Simulation summary

formula; symmetry; system; functional; remark; result
TeAsBr; P63mc; -; MACE-MPA-0+D3(BJ) (machine-learned potential); -; bulk modulus B0 19 GPa
IrGe2; P6/mmm; -; hybrid DFT (HSE06); without LO-TO splitting; highest phonon wavenumber at q = 0 (without LO–TO splitting) 180 cm^-1
K2PtS2; Cmc21; -; N12; -; formation energy -0.84 eV atom⁻¹
lead niobate; C2/m; -; hybrid DFT (HSE06); without LO-TO splitting; highest phonon wavenumber at q = 0 (without LO–TO splitting) 860 cm^-1
ScHf2N; Cmmm; constrained to the ScTi2N lattice; DFT (PBEsol); -; "electron-phonon coupling strength λ 0.393; 300 K electron mean free path 6.291 nm"
LaZnPO; R-3m; -4.5% [11-20] uniaxial strain; MACE-MPA-0 (machine-learned potential); -; lowest ω_opt(Γ) (< 0 if imaginary) 74.65 cm^-1
BaAu2In; R-3m; -; DFT (LDA); -; atomic volume 26.0 A^3/atom
Be2Zn3CdS4Te2; P1; -; r²SCAN+SOC; -; formation energy -0.79 eV atom⁻¹
BaHOCl; P63mc; -; HISS+SOC; -; computed Eg^dir 7.142 eV
Rb2Cu2HfS4; C222; -1.5% [001] uniaxial strain; r²SCAN-L; -; atomic volume 23.9 A^3/atom
TaZr2S5Se; P3m1; constrained to the TaMo2S5Se lattice; rVV10; -; computed Eg 0.00 eV
Pd3Cd; R-3m; -; PET-MAD-S 1.6 (machine-learned potential); -; maximum zone-centre vibrational frequency of the computational cell 202.8 cm^-1